formula  symmetry  case  method  calculated band-gap energy [eV]
GeSi₂  #164  (0001) plane strained biaxially by +0.5%  r2SCANh  1.2